First-principles data

With RPBE ΔSCF on r2SCAN+rVV10 geometries, we obtain for a surface Ta atom (bonded to 10 Ta, and to 2 C and 2 O of the adsorbate; level with the adsorbate-free surface's top heavy atom) beside the adsorbed product of the step Mo(CO)6 → Mo(CO)5* + CO* on bare Ta(110) (coverage 0.81 per nm²) (remark: its lab check passed, but had no case like this; the product may have lower forms) a Ta 4f7/2 core-level binding energy relative to E_F (calibrated against one experimental peak) of 22.32 eV and a XPS chemical shift of Ta 4f7/2 from the substrate component of 0.76 eV.
Calculations on a Ta atom (bonded to 5 Cl, and to Ge of the surface) of intact adsorbed TaCl5 on pristine Si0.5Ge0.5(100) with buckled dimers in a p(2×2) arrangement (θ = 0.82 nm⁻²) with r2SCAN ΔSCF on r2SCAN+rVV10 geometries (remark: its lab check passed, but had no case like this; one random arrangement of the alloy; partly dissociated, with a bond stretched by over 18%; its calibration, in a metal, may not carry over; less sure, as electrons probably drifted into a level that the hole pulls down; less sure for a transition metal in a compound) yield a Ta 4f7/2 binding energy (referenced to the vacuum level of the adsorbate-free surface, calibrated to one measured line) of 30.76 eV.